Simulation summary

Calculations on dysprosium-doped HfO2, monoclinic P21/c polymorph, 18.8% cation-site substitution, 4.69% of O sites vacant as compensation (cell and ions relaxed to zero stress, single Hf26Dy6O61 SQS cell) with HSE06 (remark: not checked against measurements) yield a minimum pseudocubic lattice parameter of 5.203 angstrom, a pseudocubic lattice parameter b_pc, with a_pc ≤ b_pc ≤ c_pc of 5.212 angstrom and a longest pseudocubic lattice parameter of 5.343 angstrom. Calculations on Ca2Li2O10Ta3 (No. 139) (DFT-r2SCAN optimised crystal structure) with LAK + Boltzmann transport with a constant mean free path (remark: the same calculation in r2SCAN missed its lab check; so anisotropic that a polycrystal's value can lie far from the mean; numerically unsure, as it hardly conducts in one direction) yield a 295 K ordinary Hall coeff. (low field, B along a, − for electrons, + for holes) of -35.5 ×10⁻¹⁰ m³/C, a low-field ordinary Hall coefficient R_H at 295 K for B ∥ c of -13.3 ×10⁻¹⁰ m³/C and an ordinary Hall coefficient R_0 in the weak-field limit at 295 K, averaged over directions (negative for electron-like carriers) of -28.1 ×10⁻¹⁰ m³/C. Calculations on a free-standing 1T-PtSe2 monolayer with one Pt atom replaced by vanadium with HSE06 yield a highest thermodynamically stable charge state of 0.00 e and a most negative stable charge state of -1 e. With r²SCAN+rVV10, we obtain for polar o-HfO2 with 6.25% of the cations replaced by Y and 1.56% of the O sites left vacant as compensation ((111)-oriented film, ε = +1% (biaxial), one Hf30Y2O63 special quasirandom structure, monodomain, x1 along the long cell axis, x3 along P referenced to fluorite) (remark: not checked against measurements) a piezoelectric charge constant d33,f of a clamped film, perpendicular to the film plane of -1.13 pm/V. Calculations on the reaction RuO(cymene)* → RuO* + cymene* on Ru(10-15) (cymene: p-cymene) with r²SCAN+rVV10//rev-vdW-DF2 (remark: this method puts whole depositions too far uphill; a bond is so stretched that an adsorbate may be little more than its pieces) yield a Δ_rE for separately adsorbed species of -0.48 eV. With ωB97M-V/SMD//B3LYP-D4 with no outer waters, we obtain for the aqueous equilibrium [Co(H2O)6]²⁺ + C2H4O7P2⁴⁻ ⇌ [Co(C2H4O7P2)(H2O)4]²⁻ + 2 H2O (ligand, in any protonation state: 1-hydroxyethane-1,1-diphosphonate) (remark: this method missed its lab check; the method's mean absolute error on like measurements is 8.1 log units) a common logarithm of the equilibrium binding constant at 25 °C of 28.4 and a standard reaction Gibbs energy at 25 °C of -162.0 kJ mol⁻¹. With scalar-relativistic r²SCAN, we obtain for the isolated neutral Kr–Re diatomic system (spin-polarized (unrestricted), lowest state found) a mean-square total spin ⟨S²⟩ at a distance of 1.4 Å of 3.77, a mean-square total spin ⟨S²⟩ at a distance of 1.5 Å of 3.77, a mean-square total spin ⟨S²⟩ at a distance of 1.6 Å of 3.77, a mean-square total spin ⟨S²⟩ at a distance of 1.8 Å of 3.78, a mean-square total spin ⟨S²⟩ at a distance of 2 Å of 8.78 and a mean-square total spin ⟨S²⟩ at a distance of 2.2 Å of 8.78. Calculations on a coherent epitaxial Ir film on Zr(0001) with r²SCAN+rVV10 yield a misfit strain ε_m of the film, referenced to its own fcc (111) (tensile positive) of 19.3 %. With LAK + Boltzmann transport with a constant mean free path, we obtain for AuHf (No. 129) (DFT-r2SCAN optimised crystal structure) (remark: the same calculation in r2SCAN missed its lab check) an apparent carrier concentration from the magnitude of the mean Hall coefficient at 295 K of 5.06 ×10²² cm⁻³ and a μ_H(295 K) per nm of mean free path of 0.840 cm²/(V s). Calculations on the reaction N-H* + HfCp(NMe2)3 → N-Hf(NMe2)3* + CpH (HfCp(NMe2)3 = (cyclopentadienyl)tris(dimethylamido)hafnium) on AlN(0001) with 75% of the surface Al atoms bearing NH2 and 25% bearing NH3 (1.00 nm² of surface per supercell) with rev-vdW-DF2//r²SCAN+rVV10 (remark: r2SCAN+rVV10 missed its lab check on barriers; a lower path may exist; the polar slab has an unscreened field) yield a transition-state energy relative to the adsorbed state of 3.16 eV and an apparent activation energy relative to the separated reactants of 2.49 eV. Calculations on planar-constrained hexagonal h-AlN with 16.7% of the cations replaced by Mg and 16.7% by Ti (cell and ions relaxed to zero stress, single Al32Mg8Ti8N48 SQS cell) with r2SCAN (remark: not checked against measurements) yield a relative energy with respect to the wurtzite phase of 84.5 meV per formula unit. Calculations on the point defect Na(i) in B-niobium pentoxide (No. 15) with DD-RSH-CAM (remark: a lower state may be missing; a further charge may be stable; this method missed its lab check) yield a maximum stable charge state, q_max of 1 e and a lowest stable charge state of 0.00 e. With r²SCAN + a Boltzmann size-effect model, we obtain for B19 MoPt ((001) single crystal, in-plane transport perpendicular to [010], fully diffuse surface scattering (p = 0)) (remark: not checked against measurements; its bulk resistivity comes from a calculation that missed its lab check) an electrical resistivity as a 5 nm thin film at 295 K of 21.3 micro-ohm cm, an electrical resistivity as a 10 nm thin film at 295 K of 18.7 micro-ohm cm and an electrical resistivity as a 20 nm thin film at 295 K of 17.3 micro-ohm cm. With scalar-relativistic Hartree-Fock, we obtain for an isolated pair of neutral O and Ca atoms (lowest electronic state found, head-on collision, by centre-of-mass energy) (remark: not checked against measurements) a r_min(E = 3 eV) of 1.423 angstrom, a r_min(E = 10 eV) of 1.214 angstrom, a r_min(E = 30 eV) of 0.981 angstrom, a r_min(E = 100 eV) of 0.751 angstrom, a r_min(E = 300 eV) of 0.562 angstrom and a r_min(E = 1000 eV) of 0.3554 angstrom. Calculations on a Zn atom (bonded to 4 O; 3.17 Å from the defect) at an O vacancy (charge +2; the missing O was bonded to 2 In and 1 Zn; nearest metals In at 2.0 Å, In at 2.1 Å, Zn at 2.3 Å, Ga at 3.1 Å and Zn at 3.2 Å) in amorphous InGaZnO4 of low density (5.24 g/cm³) with r2SCAN (remark: such values missed their lab check; a learned potential made the glass; includes a lasting rearrangement of the glass) yield a nuclear quadrupole coupling constant C_Q of ⁶⁷Zn of 27.5 MHz and a η_Q of 0.45. With HSE06, we obtain for the (Si(Ge)–H(i)) defect complex in germanium (Ge) (at the measured lattice, charge +1, C3v symmetry, local vibrational mode: the 2nd highest of 4, 2-fold degenerate) a harmonic mode frequency ω (64-site supercell, Brillouin zone sampled at one point) of 417 1/cm.